First-principles data

We ran r2SCAN-D4//ωB97X-D3(BJ) on the gas-phase reaction Sc(CH(CH3)2)Cl2 + e⁻ → ScCl2 + CH(CH3)2⁻ (remark: not checked against measurements) and found that its thermodynamic threshold (T = 0 K) is 3.04 eV.
We ran CCSD(T)//ωB97X-D3(BJ) on the gas-phase dissociative ionization e⁻ + SiMe3(SMe) → SiMe3 + SMe⁺ (rearranged) + 2 e⁻ (remark: not checked against measurements) and found that its thermodynamic threshold (T = 0 K) is 11.75 eV.
When the gas-phase dissociative electron attachment e⁻ + SbMe2(NiPr2) → SbMe2⁻ + NiPr2 is calculated with r2SCAN-D4//ωB97X-D3(BJ) (remark: not checked against measurements), the thermodynamic threshold (T = 0 K) is 1.15 eV.
We ran CCSD(T)//ωB97X-D3(BJ) on the gas-phase ion-pair formation e⁻ + Ta(NtBu)F → TaF⁻ + NtBu⁺ (rearranged) + e⁻ (remark: not checked against measurements) and found that its thermodynamic threshold (T = 0 K) is 11.58 eV.
We ran CCSD(T)//ωB97X-D3(BJ) on the gas-phase electron-impact dissociative ionization e + Ru(CO)3(NH3) → Ru(CO)2(NH3)⁺ + CO + 2e (remark: not checked against measurements; a large triples correction) and found that its thermodynamic threshold (T = 0 K) is 8.40 eV.
We ran PBE0-D3(BJ)//ωB97X-D3(BJ) on the gas-phase dissociative ionization e⁻ + Se(OH)(OtBu) → Se(OH) + OtBu⁺ (rearranged) + 2 e⁻ (remark: not checked against measurements) and found that its thermodynamic threshold (T = 0 K) is 8.30 eV.
We ran ωB97M-V//ωB97X-D3(BJ) on the gas-phase ion-pair formation e⁻ + ZnEt(NMe2) → ZnEt⁻ + NMe2⁺ (rearranged) + e⁻ (remark: not checked against measurements) and found that its thermodynamic threshold (T = 0 K) is 7.87 eV.
When the gas-phase dissociative electron attachment e⁻ + MnCp(CO)(CNMe) → MnCp(CNMe)⁻ + CO (CNMe: methyl isocyanide) is calculated with PBE0-D3(BJ)//ωB97X-D3(BJ) (remark: not checked against measurements; a ground state's spin is unsure), the thermodynamic threshold (T = 0 K) is 0.71 eV.
When the gas-phase dissociative ionization e⁻ + GaCl2(hmds) → GaCl2⁺ + hmds + 2 e⁻ (hmds: bis(trimethylsilyl)amido) is calculated with r2SCAN-D4//ωB97X-D3(BJ) (remark: not checked against measurements), the thermodynamic threshold (T = 0 K) is 11.97 eV.
When the gas-phase dissociative ionization e⁻ + RuH(hfac)(CO)2 → RuH(hfac)(CO)⁺ + CO + 2 e⁻ (hfac: hexafluoroacetylacetonato) is calculated with r2SCAN-D4//ωB97X-D3(BJ) (remark: not checked against measurements), the thermodynamic threshold (T = 0 K) is 11.11 eV.
When the gas-phase ion-pair formation e⁻ + PH(NMe2) → PH⁻ + NMe2⁺ (rearranged) + e⁻ is calculated with B2GP-PLYP-D3(BJ)//ωB97X-D3(BJ) (remark: not checked against measurements), the thermodynamic threshold (T = 0 K) is 7.74 eV.
When the gas-phase dissociative ionization e⁻ + Hf(SiCl3)(NMe2)3 → Hf(SiCl3)(NMe2)2⁺ (rearranged) + NMe2 + 2 e⁻ is calculated with ωB97M-V//ωB97X-D3(BJ) (remark: not checked against measurements), the thermodynamic threshold (T = 0 K) is 9.52 eV.
We ran CCSD(T)//ωB97X-D3(BJ) on the gas-phase dissociative electron attachment e⁻ + SiMe3(CH2tBu) → SiMe2(CH2tBu) + CH3⁻ (remark: not checked against measurements) and found that its thermodynamic threshold (T = 0 K) is 3.83 eV.
When the gas-phase dissociative ionization e⁻ + Co(vtms)(CO)(NO) → Co(CO)(NO)⁺ + SiMe3(vinyl) + 2 e⁻ (vtms: vinyltrimethylsilane) is calculated with PBE0-D3(BJ)//ωB97X-D3(BJ) (remark: not checked against measurements), the thermodynamic threshold (T = 0 K) is 9.03 eV.
When the gas-phase dissociative ionization e⁻ + MoO2Cl(NMe2) → MoO2Cl + NMe2⁺ (rearranged) + 2 e⁻ is calculated with PBE0-D3(BJ)//ωB97X-D3(BJ) (remark: not checked against measurements), the thermodynamic threshold (T = 0 K) is 9.50 eV.
We ran CCSD(T)//ωB97X-D3(BJ) on the gas-phase dissociative ionization e⁻ + SbMe2(tBu) → SbMe(tBu)⁺ + CH3 + 2 e⁻ (remark: not checked against measurements) and found that its thermodynamic threshold (T = 0 K) is 9.74 eV.
When the gas-phase dissociative electron attachment e⁻ + MnCp(CO)2(PH3) → Mn(CO)2(PH3)⁻ + Cp is calculated with B2GP-PLYP-D3(BJ)//ωB97X-D3(BJ) (remark: not checked against measurements; the double hybrid and the other functionals disagree), the thermodynamic threshold (T = 0 K) is 5.67 eV.
We ran CCSD(T)//ωB97X-D3(BJ) on the gas-phase ion-pair formation e⁻ + nacnac → CH3NCCHC(CH3)NCH3⁺ + CH3⁻ + e⁻ (parent molecule: the neutral radical of the N,N'-dimethyl-2,4-pentanediiminato ligand) (remark: not checked against measurements) and found that its thermodynamic threshold (T = 0 K) is 8.98 eV.
When the gas-phase dissociative ionization e⁻ + Mo(NMe2)2 → Mo(NMe2) + NMe2⁺ (rearranged) + 2 e⁻ is calculated with r2SCAN-D4//ωB97X-D3(BJ) (remark: not checked against measurements), the thermodynamic threshold (T = 0 K) is 9.01 eV.
We ran CCSD(T)//ωB97X-D3(BJ) on the electron-induced cleavage of a free Co(CO)2(NO)(OH2) molecule into neutral Co(CO)2(OH2), the NO⁺ fragment ion and 2 outgoing electrons (remark: not checked against measurements; some of this molecule's thresholds have a large triples correction; spin-contaminated) and found that its thermodynamic threshold (T = 0 K) is 11.33 eV.
We ran PBE0-D3(BJ)//ωB97X-D3(BJ) on the gas-phase dissociative electron attachment e⁻ + La(NH2)(OEt)2 → La(OEt)2 + NH2⁻ (remark: not checked against measurements) and found that its thermodynamic threshold (T = 0 K) is 3.16 eV.
When the gas-phase ion-pair formation e⁻ + CrCpF → CrCp⁺ + F⁻ + e⁻ is calculated with ωB97M-V//ωB97X-D3(BJ) (remark: not checked against measurements), the thermodynamic threshold (T = 0 K) is 8.60 eV.
We ran ωB97M-V//ωB97X-D3(BJ) on the gas-phase dissociative ionization e⁻ + GaCl2(iPr-amd) → GaCl(iPr-amd) + Cl⁺ + 2 e⁻ (iPr-amd: N,N'-diisopropylacetamidinato) (remark: not checked against measurements) and found that its thermodynamic threshold (T = 0 K) is 17.55 eV.
When the gas-phase dissociative ionization e⁻ + Zr(OMe)4(NCMe) → Zr(OMe)4⁺ + MeCN + 2 e⁻ (NCMe: acetonitrile) is calculated with PBE0-D3(BJ)//ωB97X-D3(BJ) (remark: not checked against measurements), the thermodynamic threshold (T = 0 K) is 9.09 eV.
When the gas-phase dissociative electron attachment e⁻ + BMe3(NHMe2) → BMe2(NHMe2)⁻ (as loosely held pieces) + CH3 is calculated with r2SCAN-D4//ωB97X-D3(BJ) (remark: not checked against measurements), the thermodynamic threshold (T = 0 K) is 4.50 eV.
We ran ωB97M-V//ωB97X-D3(BJ) on the gas-phase dissociative electron attachment e⁻ + Co(NH2)(cod) → Co(cod)⁻ + NH2 (cod: 1,5-cyclooctadiene) (remark: not checked against measurements; a ground state's spin is unsure; spin-contaminated) and found that its thermodynamic threshold (T = 0 K) is 3.35 eV.
We ran ωB97M-V//ωB97X-D3(BJ) on the gas-phase ion-pair formation e⁻ + Pd(OH)(Me-amd) → Pd(OH)⁻ + Me-amd⁺ (rearranged) + e⁻ (Me-amd: N,N'-dimethylacetamidinato) (remark: not checked against measurements) and found that its thermodynamic threshold (T = 0 K) is 9.56 eV.
We ran B2GP-PLYP-D3(BJ)//ωB97X-D3(BJ) on the gas-phase dissociative ionization e⁻ + Cu(nacnac)(C2H4) → Cu(C2H4) + nacnac⁺ (rearranged) + 2 e⁻ (nacnac: N,N'-dimethyl-2,4-pentanediiminato) (remark: not checked against measurements) and found that its thermodynamic threshold (T = 0 K) is 9.36 eV.
When the gas-phase dissociative ionization e⁻ + ScEt3 → ScEt2 + C2H5⁺ + 2 e⁻ is calculated with ωB97M-V//ωB97X-D3(BJ) (remark: not checked against measurements), the thermodynamic threshold (T = 0 K) is 10.91 eV.
We ran ωB97M-V//ωB97X-D3(BJ) on the electron-induced cleavage of a free Cr(CO)5(OH2) molecule into neutral Cr(CO)5, the H2O⁺ fragment ion and 2 outgoing electrons (remark: not checked against measurements) and found that its thermodynamic threshold (T = 0 K) is 13.20 eV.
We ran B2GP-PLYP-D3(BJ)//ωB97X-D3(BJ) on the gas-phase ion-pair formation e⁻ + BMe2(OPh) → BMe(OPh)⁺ + CH3⁻ + e⁻ (remark: not checked against measurements) and found that its thermodynamic threshold (T = 0 K) is 10.05 eV.
When the TaCl5⁻ + PH3⁺ ion-pair channel of gas-phase TaCl5(PH3) under electron impact is calculated with CCSD(T)//ωB97X-D3(BJ) (remark: not checked against measurements), the thermodynamic threshold (T = 0 K) is 7.86 eV.